r²SCAN + Boltzmann transport with a constant mean free path predicts that GeIr [Pnma, no. 62] (geometry optimized at the r²SCAN level, axis convention b < a < c) (remark: this method missed its lab check; so anisotropic that a polycrystal's value can lie far from the mean) has an apparent carrier density from the size of the mean Hall coefficient at 295 K of 4.04 ×10²² cm⁻³ and a Hall mobility at 295 K per nm of mean free path of 1.39 cm²/(V s).
CCSD(T)//ωB97X-D3(BJ) predicts that the gas-phase dissociative ionization e⁻ + In(allyl)2 → In(allyl) + allyl⁺ + 2 e⁻ (remark: not checked against measurements; a structure keeps a stray imaginary mode) has a thermochemical threshold energy at 0 K of 8.40 eV.
RPBE ΔSCF on r²SCAN+rVV10 geometries gives a W atom (in Cl4W; bonded to 4 Cl, and to Si and 2 Ni of the surface) of reacted WCl6 (split into Cl4W (on Ni and Si) and 2 × Cl (on Si)) on bare NiSi(010), in the setting Pnma, whose b is the shortest axis (coverage 0.89 per nm²) (remark: not checked against measurements; the thin slab distorts; the surface is metastable, as it has a lower form; other products may be lower; less sure for a transition metal in a compound) a core-level W 4f7/2 binding-energy shift (relative to W bonded to 6 Cl in gaseous WCl6, after adding the adsorbate-free surface's work function) of -5.90 eV.
scalar-relativistic r²SCAN gives the lithium–barium neutral-atom pair in isolation (lowest electronic state found, interaction energy divided by the bare nuclear Coulomb repulsion) (remark: not checked against measurements) a screening function (0.1 Å apart) of 0.459, a screening function (0.125 Å apart) of 0.397, a screening function (0.15 Å apart) of 0.349, a screening function (0.2 Å apart) of 0.274, a screening function (0.25 Å apart) of 0.216 and a screening function (0.3 Å apart) of 0.172.
rev-vdW-DF2 predicts that the reaction Ru(chd)(CO)3* → Ru(cyclo[CH2CHCHCHCHCH])(CO)3* + H* on Ru(0001) precovered with 5.0 O per nm² (1.59 nm² cell, chd: 1,3-cyclohexadiene) (remark: this method missed its lab check on clean surfaces' barriers; the barrier may be too high, as the path starts above the reactants' lowest state) has an activation barrier from the adsorbed reactant of 1.14 eV and an energy of the transition state relative to the gas-phase reactant of -1.86 eV.
DFT (r2SCAN) gives V<sub>Hf</sub> in monoclinic HfO<sub>2</sub> [P2<sub>1</sub>/c, no. 14] (total magnetic moment 1 μB for q = -1 and 0 μB for q = -2, metastable configuration at q = -2) (remark: one charge is never the lowest (negative U); one vibration describes it poorly; such barriers missed their lab check, and real ones can be far lower) a classical capture barrier from the configuration-coordinate curves (electron capture at charge -1) of 0.43 eV.
DFT (LDA) gives Pca2₁ ZrO<sub>2</sub> with La on 12.5% and Ta on 12.5% of the cation sites (cell and ions relaxed to zero stress, single Zr<sub>24</sub>La<sub>4</sub>Ta<sub>4</sub>O<sub>64</sub> SQS cell) (remark: not checked against measurements; the polar phase is strongly distorted) a lattice constant a of 5.247 Å, a lattice constant b of 5.076 Å and a lattice constant c of 5.107 Å.
r²SCAN+rVV10 predicts that the reaction BH3(g) → BH2* + H* (dissociative adsorption) at two neighbouring rebonded atoms at a step's foot (bare Si and bare Si) on clean silicon (001) 2×1 surface with SB steps of the rebonded type (4.73 nm² slab cell) (remark: this method missed its lab check on barriers; no saddle was found; the barrier from the intact adsorbed state is unknown; the steps were kept buckled, though a level form with spins is lower in some methods) has an activation barrier (from the start of the path) of 0.00 eV.
LDA on rescaled PBEsol geometries predicts that a (113)-oriented surface of CoSi<sub>2</sub> (structure: fluorite (C1), reconstruction: none, vicinal to: (111), terrace termination: full Si-Co-Si layer, edge termination: lowest in PBEsol energy at mid-range μ, least coordinated atom: Si (CN 5), Si surplus over bulk and terraces: 1 per period) (remark: not checked against measurements) has a surface energy (chemical potentials midway between the pure elements' limits) of 2.23 J/m².
a collision-limit estimate on PBE0-D3(BJ) predicts that the gas-phase reaction Mo(iBu)F5 → MoF5 + iBu (remark: not checked against measurements) has a log10 of an upper bound on the high-pressure rate constant in s⁻¹ (200 °C) of 9.6, a log10 of an upper bound on the high-pressure rate constant in s⁻¹ (300 °C) of 11.6 and a log10 of an upper bound on the high-pressure rate constant in s⁻¹ (400 °C) of 13.0.
r²SCAN+rVV10//PBE0-D3(BJ) predicts that the gas-phase reaction Al(CH3)Cl2 → AlCl + CH3Cl (remark: the same calculation in ωB97M-V missed its lab check on main-group barriers) has an activation enthalpy at 298 K (one step) of 414.1 kJ/mol.
PBE0-D3(BJ)//ωB97X-D3(BJ) predicts that gas-phase OBr<sub>2</sub> fragmenting into BrO and atomic bromine (remark: not checked against measurements) has a bond dissociation energy at 0 K of 1.20 eV.
hybrid DFT (HSE06) gives interstitial Si in HfZrO4 [Pc] (an ordered alloy, in the lowest form on its migration path) (remark: a rival form or path lies close; not checked against measurements) a lowest principal value of the elastic dipole (positive if it expands the crystal) (charge +4, Fermi level at the valence band top) of 10.0 eV, a middle principal value of the elastic dipole (positive if it expands the crystal) (charge +4, Fermi level at the valence band top) of 19.4 eV and a highest principal value of the elastic dipole (positive if it expands the crystal) (charge +4, Fermi level at the valence band top) of 44.5 eV.
r²SCAN with semicore states gives an In atom (bonded to 5 O at 2.04 to 2.39 Å) in amorphous In<sub>2</sub>O<sub>3</sub> (a-In<sub>2</sub>O<sub>3</sub>) (pristine structure from quench run 4) (remark: such values missed their lab check, which had only other elements; a learned potential made the glass) a quadrupole coupling C_Q of ¹¹⁵In of -335 MHz.
ωB97M-V//ωB97X-D3(BJ) predicts that gaseous ScCl2 (name: scandium dichloride) has a Sc 3d share of the orbital emptied by vertical ionization of 71 %, a share of the orbital emptied by vertical ionization that lies outside the free atoms' occupied shells of 29 % and a root-mean-square radius of the orbital emptied by vertical ionization of 1.1 Å.
rev-vdW-DF2 gives adsorbed aniline on the bare (111) surface of rhodium (associative (non-dissociative) adsorption at 1.01 nm⁻²) (remark: the same calculation in r2SCAN+rVV10 missed its lab check) an adsorption energy (negative if bound) of -2.90 eV.